Simulation summary

r²SCAN+rVV10 predicts that monoclinic Cd2 Hg1 S3 (Cc, #9) has a crystallographic density Dx of 5.72 g/cm³, an E_compound − E_competing phases of 18 meV per atom and a cohesive energy per atom of 2.69 eV atom⁻¹. r²SCAN+rVV10 predicts that monoclinic Ge3 Sc1 Te6 (P2₁/m, #11) has a crystallographic density Dx of 5.85 g/cm³, an E_compound − E_competing phases of 87 meV per atom, a cohesive energy per atom of 3.46 eV atom⁻¹ and a density of states at the Fermi level of 0.16 per eV per atom.